Crystal  Symmetry  Functional  Atomic volume [Å³/atom]
ZnAlVO5  Pnnm  r²SCAN  12.3
O₂PdZn  P4₂/mmc  HSE  12.2
HfKN₅Sc₂Ta  R3m  r²SCAN  12.4
Rb2PtSe2  Immm  r2SCAN+rVV10  28.7